monoclinic Ga2SrAs2 [P21/c] / PBEsol+D3(BJ) / hole mass (harmonic mean over directions): 0.560 m_e
monoclinic ordered W0.5Mo0.5Si2 [P2] / GGA-PBEsol / shortest distance from Si to its first shell of neighbours: 2.546 Å / longest distance from Si to its first shell of neighbours: 2.678 Å
monoclinic AlIn3Sc3N7 [Cm], +3% equibiaxial strain in (001), other strain components zero / GGA-PBE / mean electron effective mass: 0.16 electron masses
trigonal NbMnAs2 [P-3m1] / GGA-PBEsol / volume: 15.8 Å³ per atom
hexagonal WNbS4 [P-6m2], +4.5% biaxial strain parallel to (0001) / vdW-DF2 / density of states within about 0.2 eV of the Fermi level: 0.603 states/eV per atom / energy relative to the unstrained cell: 53.57 meV/atom / mean in-plane stress, positive in tension: 8.444 GPa
SnGe2Si2 [Cm], -1% biaxial strain in the (100) plane / MACE-MPA-0 (machine-learned potential) / volume: 23.8 Å³ per atom
tetragonal Sb2Sr2CaCu2O8 [I4/mmm] / DFT-LDA (remark: doubtful) / density of states within about 0.4 eV of the Fermi level: 0.160 states/eV per atom
monoclinic NbTa7C2N2 [Pm], -1.2% biaxial strain parallel to (010) / r2SCAN meta-GGA / density of states within about 0.4 eV of the Fermi level: 0.357 states/eV per atom / energy relative to the unstrained cell: 6.813 meV/atom / mean in-plane stress, positive in tension: -6.689 GPa